compound	space group	system	theory	result
SnSi3	Imm2	+1.6% uniaxial strain along [001], other dimensions held	mBEEF	energy relative to the unstrained cell 2.597 meV/atom; uniaxial stress, positive in tension 2.347 GPa
GeSeTe	P2_1/m	-	r²SCAN+rVV10	volume 26.9 Å³ per atom